Simulation summary

Compound, Symmetry, Functional, Shear modulus [GPa], Young's modulus [GPa], experimental value
calcium magnesium tin telluride (Ca3MgSnTe5), R-3m, r2SCAN+rVV10, 27, 68, -
Ti4GaC3Sb, R3m, r²SCAN, 107, 263, -
calcium scandium rhodium oxide (Ca2ScRhO6), P2_1/c, r²SCAN, 80, 206, -
CsPd9Ag6S2, P-3, r²SCAN, 24, 63, -
Sr3LaAsTe2Se, R3m, r2SCAN+rVV10, 29, 71, -
Sc2GeN, P6_3/mmc, r²SCAN, 88, 216, -
lutetium yttrium carbide (Lu2YC), R-3m, r2SCAN+D4, 42, 104, -
LiZn7Ni7AlO16, R3m, r2SCAN+U, 84, 221, -
sodium technetium oxide (NaTcO2), R-3m, r²SCAN, 67, 173, -
MgCdHfO4, P4122, r2SCAN+rVV10, 51, 137, -
Li2HgGeTe4, I-42m, r2SCAN+rVV10, 11, 30, -
CoNi2OsIr2Pt4, P4mm, r²SCAN, 138, 354, -
rock-salt CrN, Fm-3m, r²SCAN, 193, 467, Young's modulus = 400 GPa (298 K)
Hg3Zn3Se4S2, I-42d, r2SCAN+rVV10, 21, 56, -
potassium rhodium selenide (KRhSe2), R-3m, r2SCAN+rVV10, 34, 86, -
yttrium aluminum oxide (Y3AlO6), P2_1/c, r²SCAN, 80, 208, -